Computed values

When the reaction O-H* + MoO2Cl2 → O-MoO2Cl* + HCl at a full inhibitor layer of aniline (bound by aniline + NH2* → C6H6N* + NH3; 3.8 per nm²) on aminated monoclinic HfO2(001), with 3.8 bridging NH2 and 3.8 bridging OH per nm² (1.06 nm² cell) is calculated with rev-vdW-DF2//r²SCAN+rVV10 (remark: not checked against measurements; other bonds change too; the slab has a lower form), the reaction energy (from the separated reactants to the separated products) is 0.47 eV.